{"formula": "K2NaNbSe4", "case": "(100)-oriented film, about 12 Å thick (on the ordered crystal's own axes), with S for the outermost Se", "xc": "HISS+SOC", "electron affinity χ [eV]": 3.41}
{"formula": "Cd8MgSnS2Te4Se4", "sg": "P2/m", "xc": "PET-OMat-S (machine-learned potential)", "remark": "doubtful: the cell and its end members may not have kept one structure", "mixing energy relative to Cd4SnSTe2Se2 and Cd4MgSTe2Se2 in the C2/m structure [meV atom⁻¹]": 1.586}
{"formula": "Hf2IrAl3", "sg": "No. 194", "case": "Pt_{Ir}, 1 in 6", "xc": "DFT-r2SCAN", "a-axis lattice constant [Å]": 5.227, "c [Å]": 8.401, "average nearest-neighbor distance at the 6-coordinate dopant site [Å]": 2.605, "per-atom volume change ΔV/V_0 [%]": 0.165}
{"formula": "Mg2PdNi", "sg": "P4/mmm", "case": "Co substituting for Ni, 12.5% Co", "xc": "DFT-r2SCAN", "electronic density of states near the Fermi level (within about 0.4 eV) [states/eV per atom]": 0.399}
{"formula": "Mg2Hg8S2Te7Se", "sg": "No. 6", "xc": "PET-MAD-S 1.6 (machine-learned potential)", "heat of formation [eV atom⁻¹]": -0.39}
{"formula": "zinc-blende InP (110)", "sg": "No. 216", "case": "14.5 Å film", "xc": "DFT-PBEsol", "E_surf [J/m2]": 0.70, "experiment": "surface energy 0.86 J/m² ((110) face, fracture surface energy)"}
{"formula": "LiCl", "sg": "P63/mmc", "case": "(11-20) surface, 10.6 Å film", "xc": "rMGGAC", "ionization potential (IP) [eV]": 8.45}
{"formula": "ordered Mo0.5W1.5Sb3", "sg": "No. 8", "xc": "DFT-r2SCAN", "electronic density of states near the Fermi level (within about 0.4 eV) [states/eV per atom]": 0.436, "mixing energy relative to Mo2Sb3 and W2Sb3 in the C2/m structure [meV atom⁻¹]": 0.353}
{"formula": "RbNaZnS2 (100)", "sg": "No. 15", "case": "10.1 Å film", "xc": "DFT-r2SCAN", "electron affinity χ [eV]": 2.92}
{"formula": "AuCu2Zn (100)", "sg": "No. 119", "case": "9.4 Å film", "xc": "WC", "remark": "doubtful", "electronic density of states near the Fermi level (within about 0.2 eV) [states/eV per atom]": 0.264}
{"formula": "Mg2Au2Ag", "sg": "No. 127", "case": "V_{Au}^{0}, 30-atom cell, from the pure elements", "xc": "DFT-HSE06", "remark": "doubtful: it includes the strain energy of another functional's geometry", "E_f [eV]": 0.82}
{"formula": "Sc3Pd2", "sg": "No. 123", "xc": "DFT (LDA)", "remark": "doubtful: it includes the strain energy of another functional's geometry", "heat of formation [eV atom⁻¹]": -0.70}
{"formula": "Ta2W3Mo2", "sg": "No. 166", "xc": "r²SCAN+SOC", "electronic density of states near the Fermi level (within about 0.2 eV) [states/eV per atom]": 0.374}
{"formula": "L12 Ni3Ge", "case": "Si_{Ge}, 1 in 8", "xc": "DFT (LDA)", "remark": "doubtful: it includes the strain energy of another functional's geometry", "ΔE_sub [eV]": -0.80}
{"formula": "RhPt2Zn", "sg": "No. 166", "xc": "DFT-HSE06", "computed band gap [eV]": 0.00}
{"formula": "La2Ir2Al2Ga", "sg": "No. 12", "xc": "PET-OMAD-S (machine-learned potential)", "average volume per atom [Å³/atom]": 20.3}